First-principles data

At the PBEsol level, C15 Pt$_2$Ce shows a lattice parameter a of 7.644 Å. When it is measured, a = 7.723 Å (C15 Cu2Mg type).